DFT results

| Crystal | Case | Functional | Remark | Result |
|---|---|---|---|---|
| clean strained Si(001)-(2×1), ε∥ = −1.5% | reaction SiHCl3(g) → SiHCl2* + Cl* (dissociative adsorption; the two halves go to the two atoms of one dimer) at whichever two nearby dimer atoms give the lowest path (bare Si and bare Si), 2.29 nm² supercell | transition-state theory on HSE06-D3(BJ)//r2SCAN+rVV10 | r2SCAN+rVV10 missed its lab check on barriers | log10 of the rate of crossing the barrier in s⁻¹ (from the gas at 1 Torr, per free site, 400 °C) 3.7; log10 of the rate of crossing the barrier in s⁻¹ (from the gas at 1 Torr, per free site, 600 °C) 3.2; log10 of the rate of crossing the barrier in s⁻¹ (from the gas at 1 Torr, per free site, 800 °C) 2.9; log10 of the rate of crossing the barrier in s⁻¹ (from the gas at 1 Torr, per free site, 1000 °C) 2.7; log10 of the rate constant of crossing the barrier in s⁻¹ (from the adsorbed state, 400 °C) 10.9; log10 of the rate constant of crossing the barrier in s⁻¹ (from the adsorbed state, 600 °C) 11.1 |
| H-covered Si(001)-2×1 | reaction SiHCl3(g) + H* → SiHCl2* + HCl(g) (exchange with a surface group; the two bonds swap partners) at a surface Ge atom next to Si, 2.36 nm² cell | transition-state theory on r2SCAN+rVV10 | not checked against measurements | log10 of the rate of crossing the barrier in s⁻¹ (from the gas at 1 Torr, per free site, 400 °C) -9.5; log10 of the rate of crossing the barrier in s⁻¹ (from the gas at 1 Torr, per free site, 600 °C) -6.7; log10 of the rate of crossing the barrier in s⁻¹ (from the gas at 1 Torr, per free site, 800 °C) -5.0; log10 of the rate of crossing the barrier in s⁻¹ (from the gas at 1 Torr, per free site, 1000 °C) -3.7; log10 of the rate constant of crossing the barrier in s⁻¹ (from the adsorbed state, 400 °C) -0.2; log10 of the rate constant of crossing the barrier in s⁻¹ (from the adsorbed state, 600 °C) 2.8 |
| amorphous SiO2 with a surface F coverage of 4.1 nm⁻² | etch step (*O)SiF3 + HF(g) → *OH + SiF4(g) (HF breaking the last Si-O back bond; once the site has reacted with 1 HF), initial coordination shell of the reacting Si: 3 F at 1.56, 1.57 and 1.57 Å plus 1 O at 1.61 Å, scissile bond 1.61 Å, supercell area 1.45 nm² | transition-state theory on HSE06-D3(BJ)//r2SCAN+rVV10 with a ωB97M-V cluster correction | r2SCAN+rVV10 missed its lab check on barriers; one patch of a glass that a learned potential made; one site of one small amorphous model; the surface is metastable, as it has a lower form | log10 of the rate of crossing the barrier in s⁻¹ (from the gas at 1 Torr, per free site, 25 °C) -12.2; log10 of the rate of crossing the barrier in s⁻¹ (from the gas at 1 Torr, per free site, 250 °C) -5.9; log10 of the rate of crossing the barrier in s⁻¹ (from the gas at 1 Torr, per free site, 600 °C) -2.5; log10 of the rate constant of crossing the barrier in s⁻¹ (from the adsorbed state, 25 °C) -6.3; log10 of the rate constant of crossing the barrier in s⁻¹ (from the adsorbed state, 250 °C) 1.3 |
| clean strained Ge(001)-(2×1), ε∥ = −3.0% | reaction PH3(g) → PH2* + H* (dissociative adsorption) at the two atoms of one dimer (bare Ge and bare Ge), 2.41 nm² supercell | transition-state theory on r2SCAN+rVV10 | this method missed its lab check on barriers | log10 of the rate of crossing the barrier in s⁻¹ (from the gas at 1 Torr, per free site, 300 °C) 3.1; log10 of the rate of crossing the barrier in s⁻¹ (from the gas at 1 Torr, per free site, 400 °C) 3.0; log10 of the rate of crossing the barrier in s⁻¹ (from the gas at 1 Torr, per free site, 500 °C) 2.9; log10 of the rate constant of crossing the barrier in s⁻¹ (from the adsorbed state, 300 °C) 4.9; log10 of the rate constant of crossing the barrier in s⁻¹ (from the adsorbed state, 400 °C) 6.0; log10 of the rate constant of crossing the barrier in s⁻¹ (from the adsorbed state, 500 °C) 6.9 |
| clean GaAs (110) | reaction Zn(CH3)2(g) → ZnCH3* + CH3* (dissociative adsorption; ZnCH3 goes to the As atom and CH3 to the Ga atom) at two top atoms that surface each other across a trough (bare Ga and bare As), 1.35 nm² supercell | transition-state theory on RPBE//r2SCAN+rVV10 | r2SCAN+rVV10 missed its lab check on barriers | log10 of the rate of crossing the barrier in s⁻¹ (from the gas at 1 Torr, per free site, 400 °C) -1.3; log10 of the rate of crossing the barrier in s⁻¹ (from the gas at 1 Torr, per free site, 550 °C) -0.7; log10 of the rate of crossing the barrier in s⁻¹ (from the gas at 1 Torr, per free site, 700 °C) -0.2 |
| otherwise H-terminated 4H-SiC(000-1) with bilayer steps | reaction C2H4(g) → C2H4* (addition to dangling bonds; one C atom bonds to each site) at an atom of a step's edge and a top atom bonded to it (bare Si and bare C), 2.62 nm² supercell | transition-state theory on ωB97M-V//r2SCAN+rVV10 | r2SCAN+rVV10 missed its lab check on barriers | log10 of the rate of crossing the barrier in s⁻¹ (from the gas at 1 Torr, per free site, 1100 °C) 2.6; log10 of the rate of crossing the barrier in s⁻¹ (from the gas at 1 Torr, per free site, 1350 °C) 2.6; log10 of the rate of crossing the barrier in s⁻¹ (from the gas at 1 Torr, per free site, 1600 °C) 2.6; log10 of the rate constant of crossing the barrier in s⁻¹ (from the adsorbed state, 1100 °C) 10.7 |
| clean AlN(10-10) | reaction SiH4(g) → SiH3* + H* (dissociative adsorption; SiH3 goes to the N atom and H to the Al atom) at two bonded surface atoms (bare Al and bare N), 1.23 nm² cell | transition-state theory on RPBE//r2SCAN+rVV10 | r2SCAN+rVV10 missed its lab check on barriers | log10 of the rate of crossing the barrier in s⁻¹ (from the gas at 1 Torr, per free site, 1100 °C) 2.3; log10 of the rate of crossing the barrier in s⁻¹ (from the gas at 1 Torr, per free site, 1350 °C) 2.4; log10 of the rate of crossing the barrier in s⁻¹ (from the gas at 1 Torr, per free site, 1600 °C) 2.5 |
| amorphous Si3N4 with 4.3 F and 4.3 NH per nm² | etch step (*N)3SiF + CHF3(g) → (*N)2SiF2 + *N(CHF2) (CHF3 breaking the Si-N back bond), at the Si that starts bonded to F at 1.58, N at 1.73, N at 1.77 and N at 1.80 Å, whose 1.73 Å bond breaks, 1.16 nm² cell | transition-state theory on r2SCAN+rVV10 | this method missed its lab check on barriers; a lower path may exist; its edge-sharing tetrahedra may be unusually reactive; one patch of a glass that a learned potential made; one site of one small amorphous model; the surface is metastable, as it has a lower form | log10 of the rate of crossing the barrier in s⁻¹ (from the gas at 1 Torr, per free site, 25 °C) -44.2; log10 of the rate of crossing the barrier in s⁻¹ (from the gas at 1 Torr, per free site, 250 °C) -24.3; log10 of the rate of crossing the barrier in s⁻¹ (from the gas at 1 Torr, per free site, 600 °C) -13.6; log10 of the rate constant of crossing the barrier in s⁻¹ (from the adsorbed state, 25 °C) -39.0; log10 of the rate constant of crossing the barrier in s⁻¹ (from the adsorbed state, 250 °C) -17.1; log10 of the rate constant of crossing the barrier in s⁻¹ (from the adsorbed state, 600 °C) -5.4 |